First-principles data

the surface step Al(Me-amd)(C2H5)* → Al(C2H5)* + Me-amd* on the Al/Rh-terminated RhAl(110) surface (Me-amd: N,N'-dimethylacetamidinate) was studied in RPBE//rev-vdW-DF2, where its ETS − EIS, with the adsorbed reactant as initial state equals 0.53 eV. Within r2SCAN+rVV10//rev-vdW-DF2, the reaction CH3CH2CH2* → CH3CHCH2* + H* on Al-terminated θ-CuAl2(001) (remark: the same calculation in rev-vdW-DF2 missed its lab check) is found to have an ETS − EIS, with the adsorbed reactant as initial state of 1.15 eV. Within r2SCAN+rVV10//rev-vdW-DF2, the reaction Ru(EtCp)(dmpd)* → Ru(CH3C(CH2)CHC(CH2)CH2)(EtCp)* + H* on Ru(10-15) (dmpd: 2,4-dimethylpentadienyl) (remark: the same calculation in rev-vdW-DF2 missed its lab check; the barrier may be far too high, as the path may not begin at the reactant's lowest pose) is found to have an ETS − EIS, with the adsorbed reactant as initial state of 1.07 eV and a transition-state energy referenced to the vapour-phase reactant of -3.63 eV. Within optB88-vdW//rev-vdW-DF2, the elementary step C2H5* + * → CH3* + CH2* on Si-terminated TaSi2(10-12) (remark: the same calculation in rev-vdW-DF2 missed its lab check) is found to have an ETS − EIS, with the adsorbed reactant as initial state of 1.84 eV.